DFT results

Task: estimate the r2SCAN on r2SCAN+rVV10 geometries result for the reaction Si-N + H2O → Si-OH + H-N of one molecule with one Si-N bond in Si4O5N2 glass (at one 1.84 Å bond picked for a low transition state and for a low product, with the attacked Si bonded to 3 O and 1 N, and the leaving N to 3 Si at angles of 110° and 142° to the bond) (remark: not checked against measurements; a learned potential made the glass).
Answer: energy of the pre-reaction complex relative to the gas-phase molecule and the bare glass -0.02 eV

Q: What does r2SCAN on r2SCAN+rVV10 geometries give for the reaction Zr-O + H2 → Zr-H + H-O of one molecule with one Zr-O bond in ZrO2 glass (for cleavage of one 2.01 Å bond selected for a low transition-state energy, where the attacked Zr has 7 O neighbors and the departing O has 2 Zr neighbors, with an Zr–O–Zr angle of 150°) (remark: not checked against measurements; a learned potential made the glass; the search is unsure in glasses with a metal)?
A: The energy of the pre-reaction complex relative to the gas-phase molecule and the bare glass is 0.41 eV.

Task: estimate the PBE0-D3(BJ) on r2SCAN+rVV10 geometries result for the reaction Hf-N + H2O → Hf-OH + H-N of one molecule with one Hf-N bond in Hf2Si2O5N2 glass (at one 2.08 Å bond picked for a low transition state and for a low product, with the attacked Hf bonded to 3 N and 2 O, and the leaving N to 1 Si and 2 Hf at angles of 97° and 117° to the bond) (remark: not checked against measurements; a learned potential made the glass; other bonds change too; the search is unsure in glasses with a metal).
Answer: energy of the pre-reaction complex relative to the gas-phase molecule and the bare glass -0.77 eV

Q: What does r2SCAN+rVV10 give for the reaction Si-CH3 + HCl → Si-Cl + CH4 of one molecule with one Si-CH3 bond in Si22C22O33H66 supercell representing low-k OSG (SiCOH) with one terminal methyl per Si (scission of a representative 1.84 Å bond, with 3 O and 1 C around the attacked silicon and 3 H and 1 Si around the leaving carbon, whose other bonds lie 109°, 112° and 112° from it) (remark: not checked against measurements; the glass is a bond-switching model)?
A: The energy of the pre-reaction complex relative to the gas-phase molecule and the bare glass is -0.49 eV.

Q: What does r2SCAN on r2SCAN+rVV10 geometries give for the reaction Si-C + H2O → Si-OH + H-C of one molecule with one Si-C bond in hydrogenated amorphous silicon carbide (SiC:H) with 42% H (modelled as Si40C44H60) (at one 1.88 Å bond picked as typical, with the attacked Si bonded to 4 C, and the leaving C to 2 H and 2 Si at angles of 107°, 108° and 111° to the bond) (remark: not checked against measurements; the glass is a bond-switching model)?
A: The energy of the pre-reaction complex relative to the gas-phase molecule and the bare glass is -0.25 eV.

Q: What does rev-vdW-DF2 on r2SCAN+rVV10 geometries give for the reaction Si-CH3 + HCl → Si-Cl + CH4 of one molecule with one Si-CH3 bond in organosilica glass (SiCOH) with Si:CH3 = 3:2 (model composition Si27C18O45H54) (at one 1.83 Å Si–C linkage selected for a low-energy saddle point, target Si bonded to 3 O and 1 C, leaving C to 3 H and 1 Si, with Si–C–X angles of 111°, 111° and 111°) (remark: not checked against measurements; the glass is a bond-switching model)?
A: The energy of the pre-reaction complex relative to the gas-phase molecule and the bare glass is -0.15 eV.

Task: estimate the rev-vdW-DF2 on r2SCAN+rVV10 geometries result for the reaction Si-CH3 + HCl → Si-Cl + CH4 of one molecule with one Si-CH3 bond in Si30C10O55H30 supercell representing OSG (SiCOH) with 1 terminal methyl per 3 Si (at one 1.84 Å Si–C linkage selected for a low-energy saddle point, target Si bonded to 3 O and 1 C, leaving C to 3 H and 1 Si, with Si–C–X angles of 111°, 111° and 111°) (remark: not checked against measurements; the glass is a bond-switching model).
Answer: energy of the pre-reaction complex relative to the gas-phase molecule and the bare glass -0.42 eV

Q: What does PBE0-D3(BJ) on r2SCAN+rVV10 geometries give for the reaction Si-O + HCl → Si-Cl + H-O of one molecule with one Si-O bond in amorphous SiO2 (at one 1.63 Å bond picked for a low transition state, with the attacked Si bonded to 4 O, and the leaving O to 2 Si at an angle of 122° to the bond) (remark: not checked against measurements; a learned potential made the glass)?
A: The energy of the pre-reaction complex relative to the gas-phase molecule and the bare glass is -0.46 eV.

Task: estimate the r2SCAN+rVV10 result for the reaction Si-C + H2 → Si-H + H-C of one molecule with one Si-C bond in a-SiBCN (8 at.% H, Si28B24N54C8H10 supercell) (at one Si–C bond (1.82 Å) chosen for its low-lying transition state, where the attacked Si has 3 N and 1 C neighbors and the leaving C has 1 B and 2 Si, at 106° and 133° to the bond) (remark: not checked against measurements; the glass is a bond-switching model; other bonds change too; this glass's gap and easiest reactions may be those of defects; counted from a lower form of the glass).
Answer: energy of the pre-reaction complex relative to the gas-phase molecule and the bare glass -0.18 eV

Task: estimate the rev-vdW-DF2 on r2SCAN+rVV10 geometries result for the reaction Si-N + H2S → Si-SH + H-N of one molecule with one Si-N bond in Si3N4 glass (attack at the Si of one SiN4 unit, 1.65 Å bond taken as typical, leaving N shared by 2 Si with a bridging angle of 129°) (remark: not checked against measurements; a learned potential made the glass).
Answer: energy of the pre-reaction complex relative to the gas-phase molecule and the bare glass 3.84 eV

Q: What does r2SCAN+rVV10 give for the reaction Si-H + CH3OH → Si-OCH3 + H2 of one molecule with one Si-H bond in Si36N22C28H54 model of a-SiCN:H at 39 at% H (at a representative 1.49 Å Si–H bond, with the attacked Si coordinated by 1 H, 2 N and 1 C, and the leaving H by 1 Si) (remark: not checked against measurements; the glass is a bond-switching model)?
A: The energy of the pre-reaction complex relative to the gas-phase molecule and the bare glass is -0.59 eV.

Task: estimate the r2SCAN on r2SCAN+rVV10 geometries result for the reaction B-N + NH3 → B-NH2 + H-N of one molecule with one B-N bond in amorphous sp²-bonded BN (at one 1.51 Å bond picked for a low transition state and for a low product, with the attacked B bonded to 3 N, and the leaving N to 3 B at angles of 105° and 135° to the bond) (remark: not checked against measurements; the glass is a bond-switching model; the molecule is no longer intact at the start).
Answer: energy of the pre-reaction complex relative to the gas-phase molecule and the bare glass -0.96 eV

Task: estimate the r2SCAN+rVV10 result for the reaction Si-H + CH3OH → Si-OCH3 + H2 of one molecule with one Si-H bond in a-SiN:H with 20 at.% H (Si44N62H26 model) (single 1.47 Å bond chosen as typical, d(Si–H) = 1.47 Å and d(Si–N) = 1.69, 1.70, 1.71 Å at the attacked Si, leaving H coordinated to 1 Si) (remark: not checked against measurements; the glass is a bond-switching model).
Answer: energy of the pre-reaction complex relative to the gas-phase molecule and the bare glass -0.93 eV

Task: estimate the r2SCAN on r2SCAN+rVV10 geometries result for the reaction Ca-O + H2O → Ca-OH + H-O of one molecule with one Ca-O bond in amorphous CaMgSi2O6 (at one 2.24 Å bond picked for a low transition state, with the attacked Ca bonded to 5 O, and the leaving O to 1 Si, 1 Mg and 1 Ca at angles of 99° and 107° to the bond) (remark: not checked against measurements; a learned potential made the glass; other bonds change too; the search is unsure in glasses with a metal).
Answer: energy of the pre-reaction complex relative to the gas-phase molecule and the bare glass -0.60 eV

Q: What does PBE0-D3(BJ) on r2SCAN+rVV10 geometries give for the reaction La-O + H2O → La-OH + H-O of one molecule with one La-O bond in La2Si2O7 glass (site: one bond selected for low TS energy, length: 2.75 Å, attacked La neighbours: 8 O, leaving O neighbours: 1 Si + 2 La, angles to the bond at O: 92°, 98°) (remark: not checked against measurements; a learned potential made the glass; other bonds change too; the search is unsure in glasses with a metal)?
A: The energy of the pre-reaction complex relative to the gas-phase molecule and the bare glass is -0.78 eV.

Q: What does r2SCAN+rVV10 give for the reaction Si-N + H2 → Si-H + H-N of one molecule with one Si-N bond in amorphous silicon nitride with excess silicon and 13 at.% incorporated H (SiN:H, simulated as Si52N56H16) (attack at the Si of one SiN4 unit, 1.71 Å bond taken as typical, leaving N shared by 3 Si at 105° and 117° to this bond) (remark: not checked against measurements; the glass is a bond-switching model)?
A: The energy of the pre-reaction complex relative to the gas-phase molecule and the bare glass is -0.07 eV.

Q: What does r2SCAN on r2SCAN+rVV10 geometries give for the reaction Si-H + H2O → Si-OH + H2 of one molecule with one Si-H bond in Si46N32C26H28 model of a-SiCN:H at 21 at% H (at one 1.49 Å bond picked for a low transition state and for a low product, with the attacked Si bonded to 1 H and 3 N, and the leaving H to 1 Si) (remark: not checked against measurements; the glass is a bond-switching model; this glass's gap and easiest reactions may be those of defects)?
A: The energy of the pre-reaction complex relative to the gas-phase molecule and the bare glass is -0.49 eV.

Q: What does r2SCAN+rVV10 give for the reaction P-O + H2 → P-H + H-O of one molecule with one P-O bond in Si32P4O74 model of phosphosilicate glass with one phosphorus atom per eight silicon atoms (one site chosen for a low-lying TS, bond length 1.58 Å, attacked P neighbors: 4 O, leaving O neighbors: 1 P + 1 Si, P–O–Si angle: 143°) (remark: not checked against measurements; the glass is a bond-switching model)?
A: The energy of the pre-reaction complex relative to the gas-phase molecule and the bare glass is -0.03 eV.

Q: What does PBE0-D3(BJ) on r2SCAN+rVV10 geometries give for the reaction Al-O + H2 → Al-H + H-O of one molecule with one Al-O bond in Al2O3 glass (attack at the Al of one AlO5 unit, 1.78 Å bond taken as typical, leaving O shared by 3 Al at 129° and 136° to this bond) (remark: not checked against measurements; a learned potential made the glass; the search is unsure in glasses with a metal)?
A: The energy of the pre-reaction complex relative to the gas-phase molecule and the bare glass is 0.22 eV.

Task: estimate the r2SCAN on r2SCAN+rVV10 geometries result for the reaction Si-C + HF → Si-F + H-C of one molecule with one Si-C bond in a-SiOCN (11 at.% H, Si40O40N18C10H14 supercell) (one representative 1.88 Å bond forming angles of 106°, 106° and 129° at C, with 2 O, 1 N and 1 C substituents on the attacked Si and 2 H and 2 Si on the leaving C) (remark: not checked against measurements; the glass is a bond-switching model).
Answer: energy of the pre-reaction complex relative to the gas-phase molecule and the bare glass -0.26 eV

Task: estimate the rev-vdW-DF2 on r2SCAN+rVV10 geometries result for the reaction C=C + HF → C(F)-CH of one molecule with one C=C bond in amorphous hydrogenated carbon (a-C:H) containing 36 at.% hydrogen (C96H54 model) (at one 1.34 Å bond picked for a low transition state, with the attacked C bonded to 3 C, and the double bond's other C to 1 H and 2 C at angles of 116° and 128° to the bond) (remark: not checked against measurements; the glass is a bond-switching model).
Answer: energy of the pre-reaction complex relative to the gas-phase molecule and the bare glass -0.32 eV

Task: estimate the r2SCAN on r2SCAN+rVV10 geometries result for the reaction Al-O + H2O → Al-OH + H-O of one molecule with one Al-O bond in Zr2Al2O7 glass (single site picked for low TS energy, d(Al–O) = 1.81 Å, attacked Al coordination 5 O, leaving O coordination 1 Al + 2 Zr, angles to the bond at that O = 101°, 125°) (remark: not checked against measurements; a learned potential made the glass; other bonds change too; the search is unsure in glasses with a metal).
Answer: energy of the pre-reaction complex relative to the gas-phase molecule and the bare glass 0.29 eV

Task: estimate the rev-vdW-DF2 on r2SCAN+rVV10 geometries result for the reaction Al-N + H2O → Al-OH + H-N of one molecule with one Al-N bond in Al3O3N glass (at a representative 1.78 Å Al–N bond, with the attacked Al coordinated by 2 O and 2 N, and the leaving N by 4 Al at 94°, 110° and 116° to that bond) (remark: not checked against measurements; a learned potential made the glass; other bonds change too; the search is unsure in glasses with a metal).
Answer: energy of the pre-reaction complex relative to the gas-phase molecule and the bare glass 0.49 eV

Task: estimate the r2SCAN on r2SCAN+rVV10 geometries result for the reaction Al-O + H2O → Al-OH + H-O of one molecule with one Al-O bond in Al2SiO5 glass (attack at the Al of one AlO4 unit, 1.81 Å bond taken as typical, leaving O shared by 3 Al at 110° and 115° to this bond) (remark: not checked against measurements; a learned potential made the glass; other bonds change too; the search is unsure in glasses with a metal).
Answer: energy of the pre-reaction complex relative to the gas-phase molecule and the bare glass -0.32 eV